DFT results

DFT (r2SCAN) gives the (11-20) BaO4Sn3 surface (space group No. 190) an E_surf of 0.45 J/m^2.

r2SCAN+rVV10 predicts that the (0001) InS2Zr surface (space group No. 164) has an E_surf of 0.31 J/m^2.

DFT (r2SCAN) predicts that the (131) BCo6Ge2 surface (space group No. 38) has an E_surf of 1.68 J/m^2.

DFT (r2SCAN) predicts that the (131) surface of LaCoNi4 (space group Cmmm) has an E_surf of 1.76 J/m^2.

DFT (r2SCAN) predicts that the (101) surface of Ca4Hf4O11 (space group Pm) (remark: may be polar) has an E_surf of 1.36 J/m^2.

DFT (r2SCAN) gives the (001) B2NiTa surface (space group No. 62) (spin polarisation off) an E_surf of 2.95 J/m^2.

r2SCAN+rVV10 predicts that the (211) surface of Cs2CaSe2 (space group Ibam) has an E_surf of 0.35 J/m^2.

DFT (r2SCAN) gives the (10-1) surface of Sc2HfN3 (space group C2/m) an E_surf of 1.53 J/m^2.